| formula | space group | case | functional | lowest ω_opt(Γ) (< 0 if imaginary) [cm⁻¹] |
|---|---|---|---|---|
| monoclinic Cu2CdSiS2Te2 | C2 | uniaxial [001] strain of -2% | GGA-PBEsol | 49.24 |